Simulation summary

compound  symmetry  measured  method  result
Heusler InHfPd₂  -  -  RPBE  energy of formation -0.7 eV/atom
rocksalt BaS  -  a = 6.37 Å (rocksalt, 298 K)  rVV10  lattice constant a 6.420 Å
Mn₂BaSb₂  No. 139  -  SCAN  volume 28 Å³/atom
Li2WO4  R-3  -  r²SCAN+rVV10  calculated least direct gap 5.66 eV